* TiSi in Cmmm, Hf substituting for Ti, 1 in 16: PBE electronic DOS in a window of about ±0.4 eV centered on the Fermi energy 0.626 states/eV per atom
* hexagonal Ta$_2$VN$_3$ in P-6, hexagonal, Nb on the Ta site (6-fold site), -2.25% equibiaxial strain parallel to (0001), Nb doping level 25%: SCAN (remark: doubtful) electronic DOS in a window of about ±0.4 eV centered on the Fermi energy 0.183 states/eV per atom